4H-SiC, Mg_Si, 4H polytype, charge state +1, C_3v symmetry
functional: PBEsol at r2SCAN's lattice
mean distance from Mg to 4 C neighbours (for the defect's Mg): 2.115 Å